[DFT-r2SCAN] ilmenite-type ZnGeO3 [R-3], neutral F interstitial, 40-atom cell, from the pure elements (remark: doubtful: it includes the strain energy of another functional's geometry): formation energy E_f = 2.54 eV